Calculated properties

Q: What does TASK give for the (10-10) delafossite YCuO2 surface in R-3m (7.1 Å slab)?
A: The WF is 4.35 eV.

Task: estimate the r²SCAN+SOC result for the (110) surface of Nb3Ru4Al in P4/mmm (6.5 Å film).
Answer: WF 4.55 eV